C8H22I4N2Pb (space group P2_1/c) was studied in r²SCAN+rVV10, where its closest N–H contact distance equals 1.03 Å, its closest H–C contact distance equals 1.09 Å, its closest H–I contact distance equals 2.56 Å and its closest Pb–I contact distance equals 3.19 Å.

Within r²SCAN+rVV10, Br8Cs2NbRb (space group P2/m) is found to have a closest Nb–Br contact distance of 2.50 Å, a closest Cs–Br contact distance of 3.40 Å and a closest Rb–Br contact distance of 3.56 Å.

Cl8Li2PuSr (space group P2/m) was studied in r²SCAN+rVV10, where its closest Li–Cl contact distance equals 2.37 Å, its closest Pu–Cl contact distance equals 2.54 Å and its closest Sr–Cl contact distance equals 2.80 Å.

Within r²SCAN, H4KLiN2O6S2 (space group P2_1) is found to have a closest N–H contact distance of 1.02 Å, a closest S–O contact distance of 1.45 Å, a closest Li–O contact distance of 1.91 Å and a closest K–O contact distance of 2.66 Å.

Within r²SCAN+U, Mn3V2Si3O12 (space group P-1) is found to have a closest Si–O contact distance of 1.64 Å, a closest V–O contact distance of 1.99 Å and a closest Mn–O contact distance of 2.26 Å.

BaI6In2Mn (space group R3) was studied in r²SCAN+U+rVV10, where its closest Mn–I contact distance equals 2.90 Å, its closest Ba–I contact distance equals 3.38 Å and its closest In–I contact distance equals 3.42 Å.

Tl2ScInBr6 (space group R-3) was studied in r²SCAN+rVV10, where its closest Sc–Br contact distance equals 2.64 Å, its closest In–Br contact distance equals 3.18 Å and its closest Tl–Br contact distance equals 3.33 Å.

Within r²SCAN+U, Ba3Fe2O9Pt (space group P6_3mc) is found to have a closest Fe–O contact distance of 1.85 Å, a closest Pt–O contact distance of 1.98 Å and a closest Ba–O contact distance of 2.85 Å.

Within r²SCAN+U, FMn2O3 (space group Amm2) is found to have a closest Mn–O contact distance of 1.87 Å and a closest Mn–F contact distance of 1.95 Å.

AuCRuSc2 (space group P4/mmm) was studied in r²SCAN, where its closest Ru–C contact distance equals 1.93 Å, its closest Sc–C contact distance equals 2.27 Å and its closest Sc–Au contact distance equals 2.98 Å.

Within r²SCAN+rVV10, GdSb3Sr3 (space group Cc) is found to have a closest Gd–Sb contact distance of 3.12 Å and a closest Sr–Sb contact distance of 3.23 Å.

C14H21NO3Si (space group P-1) was studied in r²SCAN+rVV10, where its closest H–O contact distance equals 0.97 Å, its closest H–C contact distance equals 1.08 Å, its closest N–O contact distance equals 1.22 Å, its C–C nearest-neighbor distance equals 1.34 Å and its closest Si–C contact distance equals 1.86 Å.

Sc3BiAsO (space group P21/m) was studied in r²SCAN, where its closest Sc–O contact distance equals 2.03 Å, its closest Sc–As contact distance equals 2.67 Å and its closest Sc–Bi contact distance equals 2.97 Å.

Within r²SCAN, Ag7Au3In2 (space group Cmmm) is found to have a closest Au–In contact distance of 2.82 Å, an Ag–Ag nearest-neighbor distance of 2.84 Å and a closest Ag–Au contact distance of 2.84 Å.

CaGe2Pd4Y (space group P-6m2) was studied in r²SCAN, where its closest Pd–Ge contact distance equals 2.59 Å, its closest Y–Pd contact distance equals 2.92 Å and its closest Ca–Pd contact distance equals 3.02 Å.

C3H7CdNO6 (space group Pna2_1) was studied in r²SCAN+rVV10, where its closest N–H contact distance equals 1.02 Å, its closest H–C contact distance equals 1.10 Å, its closest C–O contact distance equals 1.25 Å and its closest Cd–O contact distance equals 2.29 Å.